First-principles data

interstitial hydrogen in amorphous indium tungsten oxide (In:W = 14:1), 156-atom model no. 2 by HISS + transition-state theory with r²SCAN prefactors (remark: a learned potential made the glass; the activation energy is too high, to judge by measurements on In-Ga-Zn oxides) -> log10 of the defect's diffusivity in cm²/s (charge +1, at 100 °C) -15.8, log10 of the defect's diffusivity in cm²/s (charge +1, at 200 °C) -12.7, log10 of the defect's diffusivity in cm²/s (charge +1, at 300 °C) -10.6, log10 of the defect's diffusivity in cm²/s (charge +1, at 400 °C) -9.2
Re_6 cluster on the clean RuAl(110) surface, most stable isomer not lying flat on the surface by PBEsol -> shortest Re-Re distance within the cluster 2.41 Å, shortest distance to a surface Ru atom 2.30 Å, net Bader charge on the cluster -1.21 e, net Hirshfeld spin moment on the cluster 0.0 μB, adhesion energy against the free cluster frozen in this shape (positive if bound) 20.33 eV
amorphous Ru₅₀Ti₅₀ with one Ru atom replaced by Pd, unweighted average over sites by RPBE on r²SCAN geometries (remark: not checked against measurements; a learned potential made the glass; sites were chosen for an easy hop of the host's atom) -> binding energy to a neighbouring Ru vacancy (positive if they attract) 0.06 eV, barrier to hop into a neighbouring Ru vacancy 0.40 eV
iridium monosilicide (Pnma), Pd diffusion via vacancies, Ir-site species + V_Ir pair, cell setting with b < a < c by RPBE on r²SCAN geometries (remark: not checked against measurements) -> solute-vacancy binding energy (positive if they attract) 0.02 eV
clean m-HfO₂(001), surface Hf atom (bonded to 6 O, and to F of the adsorbate; 1.1 Å below the adsorbate-free surface's top heavy atom) beside intact adsorbed SiF4, areal coverage of 0.95 per square nanometer by r²SCAN on r²SCAN+rVV10 geometries (remark: the surface is metastable, as it has a lower form; at best metastable, as a reacted form is lower; a bond of the surface opens) -> Bader charge of Hf (ground state) 2.64 e, Bader charge of Hf (with the core hole, counting its charge) 2.79 e
H₃PO₄-assisted Si(NHSiH₃)₂(NH₂)-NHSiH₃ + H2O reaction (aqueous Si–N cleavage, silicon nitride cluster model), 3 additional explicit water molecules, 1 M etchant, associative mechanism by ωB97M-V/SMD//B3LYP-D4 (remark: this method missed its lab check; the change with temperature is unreliable; another of the molecules may react from a side branch more easily; ωB97M-V's Si-N barriers are far below those from measured etch rates) -> Gibbs energy barrier at 80 °C (largest rise from the reactants or any minimum reached first) 44.5 kJ/mol, log10 of the Eyring rate per bond in s⁻¹ (80 °C, 1 mol/L of etchant) 6.3, Gibbs energy barrier at 160 °C (largest rise from the reactants or any minimum reached first) 61.9 kJ/mol
gas-phase conversion of SiF₂(OH)₂ to SiF(OH)₃ via protonolysis by H₂O with release of HF by ωB97X-D3(BJ) -> activation entropy at 298 K and 1 bar (from separated reactants, singlet path) -175.3 J/(mol K), zero-point contribution to the activation enthalpy (from separated reactants, singlet path) 7.7 kJ/mol
amorphous indium gallium zinc oxide with an atomic ratio of In:Ga:Zn = 5:1:3, O atom (bonded to 3 In and 1 Zn; 2.44 Å from the defect) at an O vacancy (charge +2; the missing O was bonded to 2 In and 2 Zn; nearest metals In at 2.1 Å, Zn at 2.2 Å, In at 2.6 Å, Zn at 2.8 Å and In at 3.4 Å) by r2SCAN (remark: not checked against measurements; a learned potential made the glass; without the cell's charged background, about 0.2 eV higher per unit of positive charge; with the core hole its sign may differ) -> initial-state O 1s binding-energy shift (relative to its element's mean in the defect-free film) 0.66 eV, initial-state O 1s binding-energy shift (relative to the same atom without the defect) 0.63 eV
gaseous LaOCl, name: chlorooxolanthanum by binary-encounter-Bethe (BEB) theory on G0W0 levels//ωB97X-D3(BJ) (remark: not checked against measurements) -> total electron-impact ionization cross section at 70 eV 12.2 Å², total electron-impact ionization cross section at 100 eV 11.7 Å², total electron-impact ionization cross section at 200 eV 9.08 Å², total electron-impact ionization cross section at 500 eV 5.26 Å², total electron-impact ionization cross section at 1000 eV 3.16 Å²
silicon, Au–Sb complex (Au_Si–Sb_Si), charge -1, spin 1/2, about Cs symmetry, nucleus: Si with 3 Si at 2.32 to 2.33 Å and 1 Au at 2.35 Å, 2.35 Å from the atom with the most spin by HSE06 (remark: rough, as it's sensitive to the k-mesh; the isotropic part lacks core polarization) -> isotropic ²⁹Si hyperfine coupling a 20.8 MHz, axial ²⁹Si hyperfine coupling b (A∥ = a + 2b) 0.49 MHz
MgO (Fm-3m), B on Mg's site next to B on Mg's site, charge +2, Ci symmetry, local vibrational mode: the highest of 8, shared by the defect's B and B by HSE06 at r²SCAN's lattice (remark: its lab check passed, but had no case like this) -> harmonic wavenumber 1247 cm-1
Ga-Zn-O in the amorphous phase (Ga:Zn at. ratio 2:1), O atom (bonded to 2 Ga and 1 Zn at 1.83 to 2.05 Å), pristine, quenched model 8 by r²SCAN with semicore states (remark: such values missed their lab check; a learned potential made the glass; the sign means little, as η is near 1) -> quadrupole coupling C_Q of ¹⁷O 4.76 MHz
tungsten disilicide (I4/mmm), solute V atoms, chemical-potential range limited by precipitation of the pure elements or by vacancies forming spontaneously, without other compounds as competing phases by RPBE on r²SCAN geometries (remark: not checked against measurements; may not be converged with the cell's size; this route is in doubt) -> equilibrium activation energy of diffusion as an interstitial, from its most stable site (W-rich) 7.62 eV, equilibrium activation energy of diffusion as an interstitial, from its most stable site (Si-rich) 8.53 eV
In-Ga-O in the amorphous phase (In:Ga at. ratio 1:2), In atom (neighbours O at 2.16, 2.17, 2.22, 2.22, 2.26 and 2.28 Å; nearest metal Ga at 3.10 Å; 5.88 Å from the defect) at an O vacancy holding one H (charge 0; as H on metal; the missing O was bonded to 4 In; nearest metals In at 2.0 Å, In at 2.3 Å, In at 2.4 Å, Ga at 3.4 Å and Ga at 3.6 Å) by r2SCAN (remark: not checked against measurements; a learned potential made the glass; it may ionize in a larger cell; this method's Ga and In couplings were 30 to 70% too small in two measured radicals; the isotropic part lacks core polarization; this form is never the stable one in HSE06) -> isotropic ¹¹⁵In hyperfine coupling 266 MHz, principal ¹¹⁵In hyperfine value (smallest in size) 265 MHz, principal ¹¹⁵In hyperfine value (middle in size) 265 MHz, principal ¹¹⁵In hyperfine value (largest in size) 267 MHz
pristine β-Si₃N₄(101̄0), C atom (bonded to 3 H and N; one of 8 alike) of intact adsorbed Hf(NMe2)4, areal coverage of 0.76 per square nanometer by r²SCAN ΔSCF on r²SCAN+rVV10 geometries (remark: not checked against measurements; at best metastable, as a reacted form is lower; a bond of the surface opens) -> core-level C 1s binding-energy shift (relative to C bonded to 3 H and N in gaseous Hf(NMe2)4, a mean over 8 such atoms) 1.68 eV, initial-state part of the C 1s shift (relative to C bonded to 3 H and N in gaseous Hf(NMe2)4, a mean over 8 such atoms) 2.53 eV, final-state (screening) part of the C 1s shift (relative to C bonded to 3 H and N in gaseous Hf(NMe2)4, a mean over 8 such atoms) -0.85 eV
gallium(III) phosphide (F4̄3m), interstitial He atom at a coherent twin interface on the (111) plane, rotational twin boundary, q = 0, energies referenced to the lowest-energy site in the bulk by PBEsol on rescaled r²SCAN geometries (VASP) (remark: not checked against measurements) -> site energy (0.1 Å from the fault's middle towards the anion face, beside 3 Ga and 3 P) -0.208 eV
adlayer of MeCp on Al-terminated D023-ZrAl3(110), cell cross-section 2.45 nm^2 by rev-vdW-DF2 (remark: not checked against measurements; lies above a mixture of thinner and denser layers in rev-vdW-DF2) -> mean formation energy per adsorbate (3.3 per nm², against CH4(g) and H2(g)) 5.64 eV
Ru (P63/mmc), free-standing 0.68 nm thick (11-20) film, 5 atomic layers, with 5 F atoms/nm² adsorbed in an ordered layer on the top face, 300 K, current along [1-100] by PBEsol on rescaled r²SCAN geometries (remark: not checked against measurements; functionals differ widely on its moments) -> ballistic conductance per width 6.05 G₀/nm, ballistic conductance per cross-sectional area 0.697 ×10¹⁵ S/m², ratio to the bulk's ballistic conductance per area 0.492, ratio to the bulk's conductivity (at the same constant relaxation time) 0.157, ratio to the clean film's ballistic conductance (along the same crystal direction) 0.848
reaction Ti(CH3)(NH3)Cp2* → Ti(NH3)Cp2* + CH3* on N/Ti-terminated TiN(100) by harmonic transition-state theory on rev-vdW-DF2 (remark: this method missed its lab check on barriers; only an estimate, as no saddle converged) -> log10 of the forward rate constant in s⁻¹ (200 °C) 7.3, log10 of the forward rate constant in s⁻¹ (300 °C) 8.4, log10 of the forward rate constant in s⁻¹ (400 °C) 9.1, log10 of the backward rate constant in s⁻¹ (300 °C, per site at unit coverages) 6.5
a single Na adatom on Pt(100) by PBEsol (remark: the same calculation in r2SCAN+rVV10 missed its lab check on barriers) -> hopping diffusion barrier in the easiest direction 0.168 eV
reaction Ti(N(CH3)2)4* + H* → Ti(N(CH3)2)3* + HN(CH3)2* on Si/Ti-terminated C54-TiSi2(131) (axes a < b < c) by harmonic transition-state theory on rev-vdW-DF2 (remark: this method missed its lab check on barriers; only an estimate, as no saddle converged) -> log10 of the forward rate constant in s⁻¹ (200 °C, per site at unit coverages) 6.1, log10 of the forward rate constant in s⁻¹ (300 °C, per site at unit coverages) 7.7, log10 of the forward rate constant in s⁻¹ (400 °C, per site at unit coverages) 8.8, log10 of the backward rate constant in s⁻¹ (300 °C, per site at unit coverages) -9.8
HfO₂ on Si(001) with an interfacial SiO₂ layer, Si atom (bonded to 1 O at 1.67 Å, 1 N at 1.71 Å and 2 Si at 2.30 to 2.32 Å; bonded to the added N; 0.7 Å into the Si from the Si/SiO2 interface at the channel's upper face) at a Si dangling bond (backed by two Si and one O) with added NH2 (charge 0; 0.2 Å into the amorphous SiO2 from the Si/SiO2 interface at the channel's upper face) in a stack by HSE06 (remark: one small model of the interface) -> intrinsic-atomic-orbital (IAO) charge of Si (ground state) 0.95 e
the aqueous cleavage of the Si-O bond of Si(OH)2F-OSiH3 (a cluster model of SiO2) by HF, 6 further explicit waters, etchant at 1 mol/L, an alternative to the lowest path found, associative path by LC-ωPBE-D3(BJ)/SMD//B3LYP-D4 (remark: this method missed its lab check) -> Gibbs energy barrier at 25 °C (largest rise from the reactants or any minimum reached first) 43.4 kJ/mol
MFM capacitor at 0 V (ferroelectric: tetragonal P4mm PbTiO₃ (001), both electrodes: Pt (001)), 17-cation-plane film, TiO₂-ended, fcc Pt epitaxially strained to the film, abrupt interfaces, one polar domain, outermost cation layer at the top interface 100 % Al, positive bound charge at the top interface, planes numbered from the negatively charged bottom interface by r²SCAN+rVV10 (remark: not checked against measurements) -> density of states at the Fermi level in cation plane 1 0.053 per eV per cation, density of states at the Fermi level in cation plane 2 0.0034 per eV per cation, density of states at the Fermi level in cation plane 3 0.0016 per eV per cation, density of states at the Fermi level in cation plane 4 8.2e-05 per eV per cation, density of states at the Fermi level in cation plane 5 5.2e-05 per eV per cation, density of states at the Fermi level in cation plane 6 3.2e-06 per eV per cation